DFT results

With DFT-HSE06, we obtain for the (100) surface of TiMo8 [C2/m] (18.0 Å film) a density of states within about 0.2 eV of the Fermi level of 0.474 states/eV per atom. Calculations on the niobium vanadium antimonide NbVSb4 [Cm, no. 8] with r2SCAN-L yield a density of states within about 0.2 eV of the Fermi level of 0.203 states/eV per atom. With DFT-r2SCAN, we obtain for a (110) slab of molybdenum oxide MoO2 (≈10 Å thick, O → S substitution at the outermost O sites) a density of states within about 0.2 eV of the Fermi level of 0.491 states/eV per atom. With DFT-r2SCAN, we obtain for the (101) surface of V4MoMn5 [P4/mmm] (11.2 Å film) a density of states within about 0.2 eV of the Fermi level of 0.609 states/eV per atom. Calculations on a (10-10) slab of CoIn intermetallic [P6/mmm, no. 191] (t_film = 10.4 Å) with HISS yield a density of states within about 0.2 eV of the Fermi level of 0.237 states/eV per atom and a largest spin moment on one atom of 1.866 μB. Calculations on a (0 1 0) slab of scandium titanium ruthenium silicide Sc2TiRu3Si3 [Amm2, no. 38] (t_film = 11.6 Å) with HSE12 yield a density of states within about 0.2 eV of the Fermi level of 0.348 states/eV per atom. Calculations on a freestanding sheet of MnSeTe [P3m1, no. 156] (layer count 3) with r2SCAN+rVV10 yield a density of states within about 0.2 eV of the Fermi level of 0.373 states/eV per atom, a spin polarisation near the Fermi level of 70.83 % and a largest spin moment on one atom of 3.570 μB. Calculations on a (1 1 0) slab of Zr5Zn4Ga intermetallic [P4/mmm, no. 123] (t_film = 8.7 Å) with DFT-r2SCAN yield a density of states within about 0.2 eV of the Fermi level of 0.820 states/eV per atom. Calculations on a (0001) slab of AgAl intermetallic [P6_3/m, no. 176] (t_film = 9.4 Å) with r2SCAN+rVV10 yield a density of states within about 0.2 eV of the Fermi level of 0.290 states/eV per atom. With HISS, we obtain for a (11-20) slab of niobium nickel indium carbide Nb4NiInC2 [P-6m2, no. 187] (t_film = 7.8 Å) a density of states within about 0.2 eV of the Fermi level of 0.330 states/eV per atom. Calculations on the (001) surface of CaPdIn2 [Cmcm] (7.7 Å film) with vdW-DF2 (remark: doubtful) yield a density of states within about 0.2 eV of the Fermi level of 0.670 states/eV per atom. Calculations on a (10-10) film of Be2Re (about 11 Å thick, with Hf for the outermost Be) with DFT-PBEsol yield a density of states within about 0.2 eV of the Fermi level of 0.497 states/eV per atom. With DFT-HSE06, we obtain for the (0001) surface of hcp Ba [P63/mmc] (3.6 Å film) a density of states within about 0.2 eV of the Fermi level of 3.340 states/eV per atom. Calculations on the Ru2NiGeSi2(1 1 0) surface [P4/mmm, no. 123] (t_film = 6.3 Å) with DFT-PBEsol yield a density of states within about 0.2 eV of the Fermi level of 0.497 states/eV per atom. With DFT-PBEsol, we obtain for a (1 0 0) slab of Y2Pt2Bi intermetallic [P4/mbm, no. 127] (t_film = 11.8 Å) a density of states within about 0.2 eV of the Fermi level of 0.457 states/eV per atom. Calculations on a (0 1 0) slab of TiNb3Ga2 intermetallic [Cmmm, no. 65] (t_film = 13.0 Å) with DFT-HSE06 yield a density of states within about 0.2 eV of the Fermi level of 0.717 states/eV per atom. With OFR2, we obtain for Sb3Te2Se2 [C2/m] a density of states within about 0.2 eV of the Fermi level of 0.399 states/eV per atom. Calculations on the (100) surface of Re3Ru [Imm2] (8.2 Å film) with DFT-PBEsol yield a density of states within about 0.2 eV of the Fermi level of 0.770 states/eV per atom. Calculations on a (11-20) slab of LaYZn2In2 intermetallic [P-3m1, no. 164] (t_film = 9.3 Å) with DFT-HSE06 yield a density of states within about 0.2 eV of the Fermi level of 0.538 states/eV per atom. Calculations on a (0 1 0) slab of Mg2Cu intermetallic [Fddd, no. 70] (t_film = 6.7 Å) with BEEF-vdW yield a density of states within about 0.2 eV of the Fermi level of 0.523 states/eV per atom. Calculations on a (1 1 0) slab of HfZrRuCo intermetallic [F-43m, no. 216] (t_film = 6.7 Å) with DFT-PBEsol yield a density of states within about 0.2 eV of the Fermi level of 0.721 states/eV per atom, a spin polarisation near the Fermi level of 2.01 % and a largest spin moment on one atom of 0.355 μB. With DFT-r2SCAN, we obtain for a (1 0 1) slab of MgHf4In5 intermetallic [P4/mmm, no. 123] (t_film = 9.2 Å) a density of states within about 0.2 eV of the Fermi level of 0.684 states/eV per atom. Calculations on a (10-10) slab of Hf3Ir2CuAl3 intermetallic [P-62m, no. 189] (t_film = 6.2 Å) with DFT-r2SCAN (remark: doubtful) yield a density of states within about 0.2 eV of the Fermi level of 0.631 states/eV per atom. With r2SCAN+D3(BJ), we obtain for a (11-20) slab of TiTaW intermetallic [P3m1, no. 156] (t_film = 6.8 Å) a density of states within about 0.2 eV of the Fermi level of 1.195 states/eV per atom.